DFT results

[DFT-r2SCAN] NiSi₃Tb (Cmmm): mean atomic volume = 16 Å³ per atom
[DFT-r2SCAN] PdAg5Cd (Imm2): mean atomic volume = 17 Å³ per atom
[DFT-r2SCAN] Ba₃KN₃Te₃ (P2/m): mean atomic volume = 35 Å³ per atom
[r2SCAN+rVV10] HIMgO (Pnma): mean atomic volume = 17 Å³ per atom